Simulation summary

hybrid DFT (HSE06) gives K2MgTe2 in Ibam a theoretical direct gap E_g^dir of 3.41 eV, a theoretical fundamental gap including spin–orbit effects of 3.16 eV and a theoretical min. direct gap (incl. SOC) of 3.16 eV.

DFT (r2SCAN) gives Hf2PdCu in P4/mmm a bare conduction-electron plasma energy E_p of 4.53 eV, a smallest principal value of unscreened ħω_p of 4.44 eV, a ħω of the lowest plasmon of 13.50 eV, a plasmonic quality factor −ε_1/ε_2 at 633 nm of 0.60, an absorptance averaged over the solar spectrum in the opaque limit of 37 % and a daylight transmission at 10 nm thickness of 38 %.